First-principles data

Q: What does r2SCAN on HSE06 geometries give for the Sb–Zn complex (SbSn–ZnSn) in rutile SnO2 in No. 136 (charge 0, spin 1/2, about Cs symmetry, nucleus: Sn with 6 O at 2.06 to 2.08 Å, 4.8 Å from the atom with the most spin, mean of 2 alike) (remark: the isotropic part lacks core polarization)?
A: The Fermi contact term of the ¹¹⁹Sn hyperfine interaction is 21.8 MHz and the anisotropic part (A∥ − a)/2 of the ¹¹⁹Sn hyperfine interaction is -0.57 MHz.